{"formula": "tetragonal SnZrBa2O6", "sg": "P4/mmm", "case": "+1.5% biaxial strain in the (100) plane", "xc": "WC", "strain energy Es [meV atom⁻¹]": 6.806, "average in-plane stress (σxx + σyy)/2 (tensile > 0) [GPa]": 4.895}
{"formula": "dolomite-type CaB2SnO6", "xc": "GW (G0W0 from PBE)", "computed bandgap energy [eV]": 6.33}
{"formula": "γ-Si3N4", "sg": "Fd-3m", "xc": "DFT-HSE06", "computed bandgap energy [eV]": 4.68, "measured": "band gap = 5.05 eV (γ, spinel, direct)"}
{"formula": "monoclinic Ga2AlN3", "sg": "Cc", "case": "-1.5% uniaxial strain along [100]", "xc": "TASK", "hole effective mass (harmonic mean over directions) [m_e]": 0.565}